Computed values

CdMgSeTe [R3m]; the study of doping limits (r²SCAN, against HSE06's band edges); n-type doping limit below the conduction band minimum: -0.23 eV; p-type doping limit above the VBM: -0.40 eV
Al4NiO8Zn [R3m], neutral V_O defect, O-rich; r²SCAN; E_form: 5.28 eV
(111)-oriented L21 AlCu2Sc surface; r²SCAN; specific surface energy: 1.68 J m⁻²
(112)-oriented calcium lanthanum sulfide surface [I-42d]; r²SCAN+rVV10; specific surface energy: 0.87 J m⁻²
As2Au [C2/c]; r²SCAN; ρ: 8.78 g/cm³; E_hull (compound itself excluded from the hull): 5 meV atom⁻¹; cohesive energy: 3.09 eV per atom; density of states at the Fermi energy: 0.39 per eV per atom
Ca3Ir2In2 [Pbcm]; r²SCAN; ρ: 7.15 g/cm³; E_hull (compound itself excluded from the hull): 55 meV atom⁻¹; cohesive energy: 4.13 eV per atom; density of states at the Fermi energy: 0.44 per eV per atom
FeB-type TiSi [Pnma], (001) surface, slab: large; RPBE; ΔE_H (RPBE): -0.04 eV; ΔE_Cl (RPBE): -1.60 eV; RPBE adsorption energy difference E_ads(H) − E_ads(Cl): 1.56 eV
C4Nb3Ta [Pm-3m]; r²SCAN+rVV10; calculated E_gap: 0.00 eV
CdMg2Se3 [Cmc21]; G0W0 with spin-orbit coupling; calculated E_gap: 3.48 eV
Al19Fe5Y3 [Cmcm]; r²SCAN; ΔE_f: -0.28 eV per atom
AsTe2Ti2 [R-3m], compare: mixture; PBEsol against the same mixture relaxed again; formation energy with respect to competing phases (PBEsol): -9 meV atom⁻¹
RuRh2 [I4/mmm], (102) surface; r²SCAN; specific surface energy: 2.64 J m⁻²
KLiS2Zn [I-4m2]; r²SCAN; ΔE_f: -1.32 eV per atom
(001)-oriented BMoNb surface [Cmcm]; GGA-PBEsol; work function: 3.90 eV
Be2Mn [P63/mmc]; r²SCAN; V/N: 9.3 Å³/atom
(01-12)-oriented Fe7V6 surface [R-3m]; r²SCAN; work function: 4.16 eV
SSbSc2 [R-3m]; GGA-PBEsol; average surface energy γ_avg of the Wulff particle: 0.566 J m⁻²; area fraction of the dominant facet family in the Wulff shape: 100 %; flatness of the Wulff polyhedron: 1; Wulff shape elongation: 1.04; sphericity of the equilibrium crystal shape: 0.81; formation energy of a 5 nm nanoparticle: -1.350 eV per atom
C3GaTi4 [P63/mmc]; r²SCAN; incompressibility: 187 GPa
K2MgS2 [Ibam]; r²SCAN; net spin moment: 0.00 μB per atom
Al17C18Cr36 [P-6m2], no spin; r²SCAN; V/N: 11.0 Å³/atom
Fe2Ge2La [I4/mmm]; r²SCAN; ρ: 7.18 g/cm³; E_hull (compound itself excluded from the hull): 43 meV atom⁻¹; cohesive energy: 4.64 eV per atom; density of states at the Fermi energy: 0.55 per eV per atom
YAg2In [Fm-3m]; r²SCAN; modulus of rigidity: 27 GPa; Young modulus: 74 GPa
O2PbSr [P21/m]; DD-r²SCANH with spin-orbit coupling; excess of the smallest direct bandgap over the fundamental bandgap at the DD-r2SCANH level: 0.17 eV
(001)-oriented uranium surface [Cmcm]; RPBE; DFT-RPBE adsorption energy E_ad of molecularly adsorbed N2: -1.51 eV
vanadium monoxide [Pmmn]; r²SCAN+U; surface oxygen vacancy formation energy: 5.44 eV
AlNZr3 [Cmcm]; r²SCAN+rVV10; incompressibility: 149 GPa
Nb6RuPd [Pm-3], (211) surface; r²SCAN; work function: 3.92 eV
AsSb3Te6 [Cm]; r²SCAN+rVV10; modulus of rigidity: 20 GPa; Young modulus: 49 GPa
CaLa2O6Sn [R3]; r²SCAN; modulus of rigidity: 47 GPa; Young modulus: 125 GPa
hcp Dy [P63/mmc], (0001) surface; r²SCAN; specific surface energy: 1.01 J m⁻²
B6CaHfMg6O18 [R-3]; HSE; calculated E_gap: 5.95 eV
La8Sc7GaO24 [P-1]; HSE; V/N: 13.1 Å³/atom